Computed values

Within r2SCAN, FrNa<sub>2</sub>P in Pmmn, orthorhombic is found to have a volume of 32.8 Å³ per atom. SrIrIn<sub>4</sub> in Pmma, orthorhombic was studied in PET-MAD-S 1.6 (machine-learned potential), where its volume equals 24.1 Å³ per atom. CoCu in P4/nmm, tetragonal was studied in MEAM (force field), where its volume equals 11.6 Å³ per atom. Within r2SCAN, FrRbCu<sub>2</sub>Te<sub>2</sub> in Cm, monoclinic is found to have a volume of 34.9 Å³ per atom.